* BaYCuTe3 (space group Cmcm), (130) surface: band alignment (HSE06, as a correction to r2SCAN+rVV10) (remark: about 1.0 eV more on a face of like energy) minimum band offset relative to silicon (HSE06) -1.16 eV, HSE06 hole injection barrier from silicon at the most stable surface -1.16 eV
* orthorhombic holmium orthochromite (121) surface: band alignment (HSE06, as a correction to r2SCAN+rVV10) (remark: about 0.3 eV less on a face of like energy; 4f levels left out) minimum band offset relative to silicon (HSE06) 1.30 eV, HSE06 hole injection barrier from silicon at the most stable surface 1.30 eV